First-principles data

When BaEuCu<sub>2</sub>P<sub>2</sub> (P-3m1) is calculated with DFT-r2SCAN, the heat of formation is -0.95 eV per atom. When LuMn<sub>2</sub>Ge<sub>2</sub> (I4/mmm) is calculated with DFT-r2SCAN, the heat of formation is -0.50 eV per atom. When Y<sub>2</sub>TiIr<sub>3</sub>Si<sub>4</sub> (P-4m2) is calculated with DFT-r2SCAN, the heat of formation is -1.03 eV per atom. We ran DFT-r2SCAN on Sr<sub>3</sub>Pd<sub>4</sub>Si<sub>2</sub> (C2/m) and found that its heat of formation is -0.72 eV per atom. When K<sub>3</sub>NaIn<sub>2</sub>Br<sub>6</sub> (C2/m) is calculated with r²SCAN+rVV10, the heat of formation is -1.50 eV per atom. When VSb(PO<sub>4</sub>)<sub>2</sub> (P2<sub>1</sub>/m) is calculated with r²SCAN+U, the heat of formation is -2.27 eV per atom. We ran r²SCAN+U on TlVF<sub>4</sub> (P2<sub>1</sub>/m) and found that its heat of formation is -2.81 eV per atom. We ran r²SCAN+rVV10 on KTlTe (Pnma) and found that its heat of formation is -0.78 eV per atom. When NiZnGa<sub>4</sub> (P4/mcc) is calculated with DFT-r2SCAN, the heat of formation is -0.10 eV per atom. When CuTi<sub>2</sub>S<sub>4</sub> (C2/m) is calculated with DFT-r2SCAN, the heat of formation is -1.29 eV per atom. When Br1 Cs2 I3 Pd1 (Amm2) is calculated with r²SCAN+rVV10, the heat of formation is -1.18 eV per atom. We ran DFT-r2SCAN on Ba<sub>2</sub>ScZrO<sub>6</sub> (Fm-3m) and found that its heat of formation is -3.32 eV per atom.